Computed values

crystal	system	theory	remark	result
cyclo[CH2CHCHCHCHCHCHCH] on the Al termination of θ-CuAl2(001)	-	optB88-vdW//rev-vdW-DF2	the same calculation in rev-vdW-DF2 missed its lab check	E_form using CH4 gas and H2 gas as references 7.85 eV
CH3CO adsorbed on Ir(111) precovered with 7.8 CO per nm²	1.03 nm² cell	rev-vdW-DF2	this method missed its lab check on clean surfaces; the layer rearranges into a higher form than its reference, and a lower one may exist	formation energy referenced to gas-phase CH4, H2O and H2 1.73 eV; adsorption energy difference from the bare surface (positive if weaker) 0.44 eV
single F-for-O substitution in an amorphous oxide with cation composition In:Ga:Zn = 3:2:1	O site, d(O–Ga) = 1.85, 1.97 Å and d(O–In) = 2.25, 2.63 Å in the defect-free cell, EF = E_CBM, chemical potentials from ½F2 and ½O2	DD-PBE0	a learned potential made the glass; not checked against measurements; one site in one model	defect formation energy, q = +1 -0.13 eV; defect formation energy, q = -1 0.40 eV
adsorbed SiFI2 on the Ni-terminated (100) surface of δ-Ni2Si (axis convention b < a < c)	-	RPBE//rev-vdW-DF2	the same calculation in rev-vdW-DF2 missed its lab check; some starts fell apart, so it may be short-lived	E_form using HF, SiH4, HI and H2 gases as references -3.73 eV
Rh(CH3C(O)CHC(CH2)O)(acac) adsorbed on Rh(111) precovered with 2.5 I per nm²	1.57 nm² cell, acac: acetylacetonate	r²SCAN+rVV10//rev-vdW-DF2	the same calculation in rev-vdW-DF2 missed its lab check on clean surfaces; the slab's lower magnetic state isn't used	formation energy referenced to solid Rh and gas-phase CH4, H2O and H2 9.82 eV; adsorption energy difference from the bare surface (positive if weaker) 0.31 eV
CC(C)O/Mo(111) adsorption system	-	RPBE//rev-vdW-DF2	the same calculation in rev-vdW-DF2 missed its lab check	formation energy referenced to gas-phase CH4, H2O and H2 4.58 eV
O vacancy near the amorphous Al2O3/amorphous InGaZn4O7 interface	layer: amorphous InGaZn4O7, distance from interface 2: 6.7 Å, bonded atoms: 1 Ga + 1 In + 1 Zn, Fermi level: VBM of a-InGaZn4O7, reference: O2 molecules	DFT-r2SCAN	one site in one model; not converged with the cell's size; a lower structure may be missing; not checked against measurements	formation energy (q = +2) 2.22 eV
N on O's site in amorphous InGaZnO4 (cooled at 270 K/ps)	at an O site originally bonded to Ga at 1.90 Å, Zn at 1.98 Å, Zn at 2.05 Å, In at 2.19 Å, Fermi level at the conduction band minimum, against ½N2 and ½O2	DD-PBE0	a learned potential made the glass; not checked against measurements, and a related check on crystals missed; a single hole may be bound too weakly; one site in one model	defect formation energy, q = 0 4.79 eV
CHCHCHC(CH)CHC adsorbed on Ru(0001) precovered with 3.9 O per nm²	1.02 nm² cell	RPBE//rev-vdW-DF2	the same calculation in rev-vdW-DF2 missed its lab check on clean surfaces; the layer rearranges into a higher form than its reference, and a lower one may exist	E_form using CH4 gas and H2 gas as references 9.73 eV; adsorption energy difference from the bare surface (positive if weaker) 1.06 eV
N on O's site in amorphous In-Ga-Zn oxide (In:Ga:Zn = 2:2:1)	at an O site originally bonded to Ga at 1.89 Å, In at 2.08 Å, In at 2.09 Å, Fermi level at the conduction band minimum, against ½N2 and ½O2	DFT-HSE06	a learned potential made the glass; not checked against measurements, and a related check on crystals missed; one site in one model	defect formation energy, q = +1 4.55 eV; defect formation energy, q = -1 3.39 eV
N on O's site in amorphous In-Ga-Zn oxide (In:Ga:Zn = 5:1:6)	at an O site originally bonded to Ga at 1.83 Å, Zn at 1.90 Å, In at 2.20 Å, Fermi level at the conduction band minimum, against ½N2 and ½O2	DFT-r2SCAN	a learned potential made the glass; not checked against measurements, and a related check on crystals missed; one site in one model	defect formation energy, q = +1 4.44 eV; defect formation energy, q = -1 4.61 eV
Si substituting for C close to the interface between SiO2 and 4H-SiC(11-20)	0.3 Å into the 4H-SiC from interface 2, at a site bonded to 1 O + 3 Si, Fermi level at the VBM of 4H-SiC, against Si and graphite	DFT-r2SCAN	one site in one model; not checked against measurements	formation energy (q = +1) 0.33 eV; formation energy (q = 0) 1.28 eV